DFT results

transition-state theory on HSE06-D3(BJ)//r²SCAN+rVV10 run on amorphous Si3N4 with 4.3 NH2 and 4.3 NH per nm², reaction NH2* + aniline → NHPh* + NH3, 1.16 nm² cell, gas at 10 Pa (remark: r2SCAN+rVV10 missed its lab check on sticking probabilities; its edge-sharing tetrahedra may be unusually reactive; one patch of a glass that a learned potential made; the slab has a lower form; with estimated vibrations) finished: log10(k_rev/s⁻¹) at 250 °C = -3.8, log10 of the fraction of impinging molecules that react at 250 °C = -14.3
DFT-LDA run on a 4-layer stack of MoS2 in AbA CaC AcA CaC stacking, sites lettered from the bottom, anions in capitals (remark: not checked against measurements) finished: VBM energy with the top-side vacuum level set to zero = -5.451 eV, E_CBM − E_vac (top side) = -4.602 eV
r²SCAN+rVV10 run on silicon-doped tetragonal-phase ZrO₂ (P42/nmc), doping level 6.25% of cation sites, in-plane lattice fixed to the polar phase's (001) plane at +2% biaxial strain, most stable orientation of this phase, one Zr₃₀Si₂O₆₄ special quasirandom structure (remark: the tetragonal cell is distorted, and is tetragonal only on average) finished: average Born effective charge of Si = 3.93 e, average Born effective charge of Zr = 5.29 e, average Born effective charge of O = -2.60 e
r²SCAN+rVV10 run on one Sb atom on free-standing graphene with a four-atom hole (one C and its three neighbours), where it lands finished: QB(Sb) = 0.99 e, local magnetic moment on the Sb atom from Hirshfeld partitioning = 0.00 μB, M_tot = 0 μB, shortest Sb–C distance d_min = 2.06 Å